According to DFT (LDA), MoPAs (Cmc21) (-2.25% biaxial strain in the (001) plane, other dimensions held) has an electronic DOS in a window of about ±0.2 eV centered on the Fermi energy of 0.156 states/eV per atom, a strain-induced change in total energy of 22.88 meV/atom and an average in-plane normal stress (+ tensile, − compressive) of -11.13 GPa.
At the rev-vdW-DF2 level, Ta2P3 (P-6m2) shows an electronic DOS in a window of about ±0.2 eV centered on the Fermi energy of 0.571 states/eV per atom.
According to DFT (PBEsol), RhRuMnHf (F-43m) has an electronic DOS in a window of about ±0.2 eV centered on the Fermi energy of 0.692 states/eV per atom, a ⟨v_F⟩ of 2.392 10⁵ m/s, a spin polarization near the Fermi level of 70.03 %, an arithmetic mean of the Voigt and Reuss shear moduli of 81.03 GPa, a VRH Young's modulus of 214.5 GPa and a stiffness matrix element C11 of 287.5 GPa.
At the DFT (LDA) level, NbZnF6 (P312) shows an electronic DOS in a window of about ±0.2 eV centered on the Fermi energy of 1.481 states/eV per atom, an arithmetic mean of the Voigt and Reuss shear moduli of 25.92 GPa, a VRH Young's modulus of 68.52 GPa, a stiffness matrix element C11 of 78.70 GPa, a stiffness matrix element C12 of 45.80 GPa and a stiffness matrix element C13 of 56.53 GPa.
At the hybrid DFT (HSE06) level, rock-salt HfN (Fm-3m) (+3.6% shear strain between [001] and [110]) shows an electronic DOS in a window of about ±0.2 eV centered on the Fermi energy of 0.256 states/eV per atom, a ⟨v_F⟩ of 12.49 10⁵ m/s, a strain-induced change in total energy of 5.459 meV/atom and a shear stress of 4.540 GPa.
According to DFT (r2SCAN), Ta3Se (Pm-3n) has an electronic DOS in a window of about ±0.2 eV centered on the Fermi energy of 0.469 states/eV per atom.
According to r2SCAN+SOC, PdAu (P3m1) has an electronic DOS in a window of about ±0.2 eV centered on the Fermi energy of 0.917 states/eV per atom and a ⟨v_F⟩ of 3.548 10⁵ m/s.
According to DFT (PBEsol), CrWB2 (Amm2) has an electronic DOS in a window of about ±0.2 eV centered on the Fermi energy of 0.567 states/eV per atom and a ⟨v_F⟩ of 4.208 10⁵ m/s.